Simulation summary

compound & system & theory & remark & ¹¹⁵In quadrupolar coupling constant C_Q [MHz] & EFG asymmetry parameter η \\
\hline
amorphous InGaZnO4 of low density (5.53 g/cm³) & In atom (bonded to 5 O at 2.07 to 2.22 Å), defect-free, quenched sample 3 & r²SCAN & such values missed their lab check, which had only other elements; a learned potential made the glass & -119 & 0.64 \\